First-principles data

| crystal | case | theory | minimum non-bonding separation of adsorbate H from surface Si [Å] |
|---|---|---|---|
| EtSH adsorbed on α-cristobalite SiO2(101) with 4.9 Si-H per nm² | associative (non-dissociative) adsorption at 0.61 nm⁻² | r²SCAN+rVV10 | 3.02 |